DFT results

Within DFT (LDA), a sheet of SbNbSe4 [C2/m] (1 layer) is found to have a work function of 5.55 eV.

Mn incorporated on the Ag sublattice in AgCuFe2O4 [P-6m2, #187] (1 out of 4) was studied in DFT-PBEsol (remark: doubtful: it relaxed to a cell whose proportions differ from the given one's by over 8%), where its density of states within about 0.4 eV of the Fermi level equals 0.647 states/eV per atom, its spin polarisation near the Fermi level equals -82.14 %, its net spin moment of the cell equals 12.27 μB and its largest spin moment on one atom equals 3.367 μB.

Within rVV10, Ta2W2MoS10 [Cm, #8] is found to have a density of states within about 0.4 eV of the Fermi level of 0.264 states/eV per atom.

a (10-10)-oriented Y2ZrIr3 surface [P6_3/mmc, #194] (film 4.9 angstroms in thickness) was studied in DFT (LDA), where its work function equals 2.86 eV.

Sn incorporated on the Pb sublattice (next to 5 S and 1 Se) in Pb3S2Se [P4/mmm, #123] (1 out of 12) was studied in DFT-r2SCAN, where its mean distance from the doped site to its 6 nearest neighbours equals 3.031 Å.

Within DFT-HSE06, ordered Cs0.75Rb0.25CO [Amm2, #38] is found to have a mean distance from Rb to its 9 nearest neighbours of 3.175 Å.

Ga3Al2As4Sb [Cm] was studied in DFT-HSE06, where its theoretical band gap equals 1.50 eV.

Pb substituting for Cu in KCuS [Pnma] (1 in 8) was studied in DFT-PBEsol (remark: doubtful), where its net spin moment of the cell equals 0.333 μB and its largest spin moment on one atom equals 0.053 μB.